Simulation summary

The etch step *Zn + *SH + HCl(g) → *Zn-Cl + H2S(g) (HCl turning SH into H2S) on H2S-covered zinc-blende ZnS(110) (one H2S per top Zn), a third of them dissociated into SH and H (1.22 nm² cell) was studied in rev-vdW-DF2//r²SCAN+rVV10 (remark: not checked against measurements; the product is barely a minimum; the reference surface relaxed to a lower form), where its ΔE from separated reactants to adsorbed products, prior to desorption equals 0.06 eV. Sc at the Ti position adjacent to Sc at the Ti position in tetragonal strontium titanium oxide [I4/mcm] (charge 0) was studied in r²SCAN (remark: such values missed their lab check), where its O 1s binding energy shift relative to defect-free bulk in the initial-state approximation (single atom 3.1 Å from the defect centre) equals -0.32 eV, its O 1s binding energy shift relative to defect-free bulk in the initial-state approximation (single atom 3.6 Å from the defect centre) equals 2.52 eV, its O 1s binding energy shift relative to defect-free bulk in the initial-state approximation (single atom 3.7 Å from the defect centre) equals 0.41 eV, its initial-state O 1s core-level shift (CLS) in binding energy vs. pristine bulk, mean over 2 atoms 4.0 Å from the defect centre equals -0.23 eV and its O 1s binding energy shift relative to defect-free bulk in the initial-state approximation (single atom 5.1 Å from the defect centre) equals 2.67 eV. gaseous CoCp(C2H4)2 (name: (cyclopentadienyl)bis(ethylene)cobalt) was studied in G0W0@ωB97X-D3(BJ)//ωB97X-D3(BJ) (remark: not checked against measurements), where its IE of occupied level 1, numbered from the top with degenerate levels merged equals 7.2 eV, its IE of occupied level 2, numbered from the top with degenerate levels merged equals 7.2 eV, its IE of occupied level 3, numbered from the top with degenerate levels merged equals 7.8 eV, its IE of occupied level 4, numbered from the top with degenerate levels merged equals 8.2 eV, its IE of occupied level 5, numbered from the top with degenerate levels merged equals 9.2 eV and its IE of occupied level 6, numbered from the top with degenerate levels merged equals 9.3 eV. Within r²SCAN, a H interstitial defect adjacent to a H interstitial defect in rhombohedral lanthanum aluminum oxide (charge 0, Ci symmetry, local vibrational mode: the 5th highest of 5, mainly a rattling of the whole H2 molecule) is found to have a fraction of the mode's kinetic energy on one of the two H atoms of the defect of 0.34, a mode kinetic energy fraction on the second of the defect's two H atoms of 0.34 and an angle between the c axis and the displacement of the other of the two H atoms in the defect of 54 degrees. Within PBEsol on r²SCAN geometries, Sn at the Si position in orthorhombic dinickel silicide [Pnma] (remark: not checked against measurements) is found to have a dissolution energy of Sn with elemental bulk Sn and Si as reference states of 1.91 eV. a Si dangling bond (backed by three C) with added CH3 near the interface of SiO2 on the polar faces of 4H-SiC (0.8 Å into the 4H-SiC from interface 1, the Si face, (0001), of 4H-SiC against SiO2) was studied in HSE (remark: one site in one model; the site was built around H, so may be tight; a lower structure may be missing; its depth differs with its charge; not checked against measurements), where its passivation reaction energy (negative if exothermic) exchanging atoms with graphite and H2 molecules (Fermi level at mid-gap of 4H-SiC) equals -0.31 eV and its CH4-based passivation reaction energy with 1/2 H2 by-product (negative if exothermic), Fermi energy at mid-gap of 4H-SiC equals 1.06 eV. A Zn atom (bonded to 4 O; 3.74 Å from the defect) at an O vacancy (charge 0; the missing O was bonded to 2 Ga and 1 Zn; nearest metals Zn at 1.6 Å, Ga at 1.7 Å, Ga at 1.7 Å, Ga at 3.2 Å and Ga at 3.7 Å) in amorphous Ga-Zn oxide (Ga:Zn = 5:1) was studied in r²SCAN (remark: not checked against measurements; a learned potential made the glass; with the core hole its sign may differ), where its Zn 1s binding energy shift in the initial-state approximation, relative to the Zn mean in the pristine film equals -0.17 eV and its initial-state contribution to the Zn 1s binding energy shift, referenced to the same atom with no defect present equals 0.07 eV. Within HSE06 on r²SCAN geometries, an O atom (bonded to 2 In and 1 Zn; 3.10 Å from the defect) at an O vacancy holding two H (charge 0; as two H on metals; the missing O was bonded to 3 In and 1 Ga; nearest metals Ga at 1.9 Å, In at 2.3 Å, In at 2.4 Å, In at 2.8 Å and Zn at 3.3 Å) in amorphous InGaZnO4 of low density (5.53 g/cm³) (remark: such values missed their lab check; a learned potential made the glass; includes a lasting rearrangement of the glass) is found to have a ¹⁷O NMR quadrupolar coupling parameter C_Q of 4.38 MHz. A C atom (in C5H5; bonded to H and 2 C, and to Mo of the surface) of the adsorbed product of the step CoCp2 → Co(C5H5)* + C5H5* on bare Mo(110) (coverage 0.89 per nm²) was studied in r²SCAN on r²SCAN+rVV10 geometries (remark: the product may have lower forms), where its Q_Bader of C (ground state) equals -0.19 e, its Bader charge of C with the core hole (hole charge included) equals -1.27 e and its change in adsorbate Bader electron population from the ground state to the core-hole state (overestimates electron transfer) equals 0.88. Within transition-state theory on ωB97M-V//r²SCAN+rVV10 with a CCSD(T) cluster correction, the ligand transfer F* + Al(C2H5)3 → C2H5* + AlF(C2H5)2, which hands C2H5 to a top Si atom (originally bonded to 3 O and 1 F) on amorphous SiO2 with 4.1 F/nm² (1.45 nm² cell) (remark: r2SCAN+rVV10 missed its lab check on barriers; a higher saddle may lie on the way; one patch of a glass that a learned potential made; the surface is metastable, as it has a lower form) is found to have a log10 of the surface reaction rate constant in s⁻¹ at 150 °C, from the adsorbed state of -1.0, a log10 of the surface reaction rate constant in s⁻¹ at 250 °C, from the adsorbed state of 1.5 and a log10 of the surface reaction rate constant in s⁻¹ at 350 °C, from the adsorbed state of 3.2. SiF2I2* on Co/Si-terminated CoSi2(110) was studied in RPBE//rev-vdW-DF2 (remark: the same calculation in rev-vdW-DF2 missed its lab check), where its adsorbate binding energy (negative = attractive) equals 0.13 eV and its formation energy with HF(g), SiH4(g), HI(g) and H2(g) as reference species equals -3.24 eV. Within optB88-vdW//rev-vdW-DF2, SiH2I2* → SiHI2* + H* over Si-terminated Mo3Si(110) in the presence of 3.0 CO per nm² (1.35 nm² cell) (remark: not checked against measurements; it may split as it lands) is found to have a reaction energy at infinite separation of the adsorbed species of -0.34 eV.